DFT results

Calculations on the Br_Te defect in Bi2TeI in R-3m (25% Br doping) with r2SCAN+D4 (remark: doubtful) yield a total spin moment ms of the cell of 0.380 μ_B and a highest spin magnetic moment among all atomic sites of 0.157 μ_B.

Calculations on Al substituting for Si (site 2 of 3) in SnGe2Si3N8 in Pm (1 in 9) with PBE+D3(BJ) (remark: doubtful) yield a total spin moment ms of the cell of 0.000 μ_B and a highest spin magnetic moment among all atomic sites of 0.000 μ_B.

With PBE+D3, we obtain for the Cu_i× defect in Al4Se3S in P3m1 (supercell of 32 atoms) (remark: doubtful) a total spin moment ms of the cell of 0.333 μ_B and a highest spin magnetic moment among all atomic sites of 0.039 μ_B.

With DFT (PBEsol), we obtain for the Sb_Te defect (next to 1 Cd and 3 Zn) in Cd3ZnSeTe3 in R3m (substituted fraction x = 1/12) (remark: doubtful) a total spin moment ms of the cell of 0.331 μ_B and a highest spin magnetic moment among all atomic sites of 0.039 μ_B.

Calculations on the v_In× defect in CdInAlO4 in Cm (biaxially strained by -1.6% in the (11-20) plane (ordered-cell indices), supercell of 28 atoms) with PBEsol+D3(BJ) yield a total spin moment ms of the cell of 3 μ_B and a highest spin magnetic moment among all atomic sites of 0.436 μ_B.

With DFT (LDA), we obtain for the Si_N defect (next to 3 Al and 3 Y) in YInAlN3 in P3m1 (substituted fraction x = 1/12) (remark: doubtful) a total spin moment ms of the cell of 0.251 μ_B and a highest spin magnetic moment among all atomic sites of 0.036 μ_B.

Calculations on the v_Si× defect in ScYSi2O7 in C2 (supercell of 33 atoms) with DFT (PBE) yield a total spin moment ms of the cell of 4 μ_B and a highest spin magnetic moment among all atomic sites of 0.935 μ_B.

Calculations on the v_Li× defect in Li2SbNbO6 in R-3 (supercell of 40 atoms) with DFT (PBEsol) yield a total spin moment ms of the cell of 1 μ_B and a highest spin magnetic moment among all atomic sites of 0.101 μ_B.

With r2SCAN+D3(BJ)-ATM, we obtain for the N_O defect in sodium niobate in R3c (substituted fraction x = 1/18) a total spin moment ms of the cell of 1 μ_B and a highest spin magnetic moment among all atomic sites of 0.585 μ_B.

Calculations on the v_Sb× defect (next to 1 Al and 3 Ga) in GaAlSb2 in P3m1 (supercell of 36 atoms) with hybrid DFT (HSE06) (remark: doubtful) yield a total spin moment ms of the cell of 1 μ_B.

With SCAN, we obtain for the Ga_P× defect in gallium phosphide (supercell of 32 atoms) (remark: doubtful: the moment doesn't fit the electron count, so bands are partly filled on this k-mesh) a total spin moment ms of the cell of 0.889 μ_B and a highest spin magnetic moment among all atomic sites of 0.113 μ_B.

With hybrid DFT (HSE06), we obtain for As substituting for Te (site 2 of 2) in Cd5S2SeTe2 in Cm (1 in 6) (remark: doubtful) a total spin moment ms of the cell of 0.000 μ_B and a highest spin magnetic moment among all atomic sites of 0.002 μ_B.